Computed values

vdW-DF-cx predicts that SnTiTe4 (P2/m) has a calculated band gap of 0.00 eV.
HSE06 gives W2Co3PtNi2 (No. 25) (uniaxial [001] strain of -0.75%) a calculated band gap of 0.00 eV.
HSE06 gives AuSb3O6 (P2/m) (at 15 GPa) a calculated band gap of 1.42 eV.
PBEsol predicts that Sn4Ge2S3Te3 (P3m1) has a calculated band gap of 0.00 eV.
rev-vdW-DF2 gives Al6Te2Se3S (No. 156) (-1% equibiaxial strain in (0001)) a calculated band gap of 0.74 eV.
LDA gives Sc3InGaN5 (No. 44) (-4.5% equibiaxial strain in (001)) a calculated band gap of 0.41 eV.
GLLB-SC predicts that Ba3ZrTi2O9 (No. 25) has a calculated band gap of 4.25 eV.
HSE06 predicts that CuSbTe (Pmn21) has a calculated band gap of 0.00 eV.
HSE06+D3(BJ) predicts that NbNO2F6 (No. 12) (lattice parameters set to VNO2F6 values) has a calculated band gap of 6.04 eV.
PBEsol predicts that La4PtO8 (Cmmm) (at 3 GPa) has a calculated band gap of 1.67 eV.
TM gives SnP2 (No. 205) a calculated band gap of 0.00 eV.
rSCAN predicts that NaYCo4O8 (No. 216) has a calculated band gap of 1.75 eV.
r2SCAN gives Ta5Nb4 (Fmmm) (-0.75% uniaxial strain along [010]) a calculated band gap of 0.00 eV.
HSE06 gives Fe4Ni5 (No. 139) (remark: doubtful: it relaxed to a cell whose proportions differ from the given one's by over 8%) a calculated band gap of 0.00 eV.
r2SCAN+D3(BJ) gives SOBr2 (P21/c) (at 1 GPa) a calculated band gap of 2.71 eV.
r2SCAN+D3(BJ) predicts that C16H22S8 (No. 2) has a calculated band gap of 1.07 eV.